DFT results

Q: What does r2SCAN+D3(BJ)-ATM give for tetragonal La₂O₂BrI (space group P4mm)?
A: The calculated band gap Eg is 3.89 eV.

Q: What does HSE06 give for tetragonal KRbAg₂Se₂ (space group P4mm)?
A: The density is 4.980 g/cm3, the average nearest-neighbor distance is 3.007 Å, the avg. distance from K to its 9 NNs is 3.446 Å and the avg. distance from Rb to its 9 NNs is 3.498 Å.

Task: estimate the r²SCAN result for orthorhombic Mg₄NiRh (space group Cmmm) (-3% biaxial strain in the (010) plane, other dimensions held).
Answer: lowest q = 0 optical phonon frequency ν_opt (minus sign if imaginary) 147.0 1/cm

Task: estimate the PBEsol result for orthorhombic WRh (space group Pmma) (remark: without LO-TO splitting).
Answer: top zone-centre optical mode 224 1/cm

Q: What does HISS give for CaRu2Al3 (space group P4/mmm) (remark: without LO-TO splitting)?
A: The top zone-centre optical mode is 424 1/cm.

Task: estimate the HSE06 result for trigonal SrCaCd₂Sn₂ (space group P3m1).
Answer: formation energy -0.57 eV/atom

Q: What does GFN1-xTB (tight binding) give for SiGe7 (space group P-4m2)?
A: The mean atomic volume is 24.1 Å³ per atom.

Task: estimate the r2SCAN+D3(BJ)-ATM result for CsK4CuO2Se (space group P4/mmm) (+1.5% uniaxial strain along [001], other dimensions held).
Answer: static dielectric constant κ 8.2